{"formula": "gaseous Fe(C2Me2)(CO)4⁻", "case": "doublet, in loosely held pieces, anion of: (2-butyne)tetracarbonyliron", "xc": "ωB97X-D3(BJ)", "Fe-C distance (min.) [Å]": 1.771}